{"compound": "RuMgCa2O6", "space_group": "P2_1/c, #14", "method": "r2SCAN meta-GGA", "elastic tensor component C46 [GPa]": 1.0}
{"compound": "Zn5La4Sr", "space_group": "P4/mmm, #123", "method": "r2SCAN meta-GGA", "elastic tensor component C11 [GPa]": 68.0, "elastic tensor component C12 [GPa]": 33.6, "elastic tensor component C13 [GPa]": 30.9, "elastic tensor component C33 [GPa]": 69.4, "elastic tensor component C44 [GPa]": 31.2, "elastic tensor component C66 [GPa]": 34.9}
{"compound": "AlCu2La", "space_group": "R-3m, #166", "method": "r2SCAN meta-GGA", "elastic tensor component C11 [GPa]": 147, "elastic tensor component C12 [GPa]": 50.7, "elastic tensor component C13 [GPa]": 53.0, "elastic tensor component C33 [GPa]": 97.6, "elastic tensor component C44 [GPa]": 15.7, "elastic tensor component C14 [GPa]": -4.9}
{"compound": "Hf2GaC", "space_group": "R-3m", "method": "r2SCAN meta-GGA", "elastic tensor component C11 [GPa]": 316, "elastic tensor component C12 [GPa]": 70.9, "elastic tensor component C13 [GPa]": 75.4, "elastic tensor component C33 [GPa]": 254, "elastic tensor component C44 [GPa]": 94.0, "elastic tensor component C14 [GPa]": 36.1}
{"compound": "AlSrSiN3", "space_group": "P2_1, #4", "method": "r2SCAN meta-GGA", "elastic tensor component C44 [GPa]": 94.6, "elastic tensor component C55 [GPa]": 112, "elastic tensor component C66 [GPa]": 98.2, "elastic tensor component C15 [GPa]": -36.1, "elastic tensor component C25 [GPa]": 27.7, "elastic tensor component C35 [GPa]": 18.9}
{"compound": "Y2As4O9", "space_group": "P-1, #2", "method": "r2SCAN meta-GGA", "elastic tensor component C11 [GPa]": 135, "elastic tensor component C12 [GPa]": 37.9, "elastic tensor component C13 [GPa]": 13.5, "elastic tensor component C22 [GPa]": 113, "elastic tensor component C23 [GPa]": 13.8, "elastic tensor component C33 [GPa]": 59.2}
{"compound": "Al4NiMg", "space_group": "Cmcm, #63", "method": "r2SCAN meta-GGA", "elastic tensor component C11 [GPa]": 136, "elastic tensor component C12 [GPa]": 48.3, "elastic tensor component C13 [GPa]": 77.4, "elastic tensor component C22 [GPa]": 182, "elastic tensor component C23 [GPa]": 70.2, "elastic tensor component C33 [GPa]": 119}
{"compound": "SnBiAgSe4", "space_group": "Imma, #74", "method": "r²SCAN+rVV10", "elastic tensor component C44 [GPa]": 17.1, "elastic tensor component C55 [GPa]": 22.0, "elastic tensor component C66 [GPa]": 6.1}
{"compound": "Pd3S2", "space_group": "R32", "method": "r2SCAN meta-GGA", "elastic tensor component C11 [GPa]": 164, "elastic tensor component C12 [GPa]": 106, "elastic tensor component C13 [GPa]": 73.9, "elastic tensor component C33 [GPa]": 183, "elastic tensor component C44 [GPa]": 32.3, "elastic tensor component C14 [GPa]": 6.8}
{"compound": "CdNaSb", "space_group": "Pnma, #62", "method": "r²SCAN+rVV10", "elastic tensor component C44 [GPa]": 20.5, "elastic tensor component C55 [GPa]": 18.4, "elastic tensor component C66 [GPa]": 8.7}
{"compound": "PtRuCoTa", "space_group": "Pmmm, #47", "method": "r2SCAN meta-GGA", "elastic tensor component C44 [GPa]": 175, "elastic tensor component C55 [GPa]": 197, "elastic tensor component C66 [GPa]": 168}
{"compound": "La2NiPdZn4", "space_group": "Amm2", "method": "r2SCAN meta-GGA", "elastic tensor component C44 [GPa]": 18.9, "elastic tensor component C55 [GPa]": 32.5, "elastic tensor component C66 [GPa]": 58.0}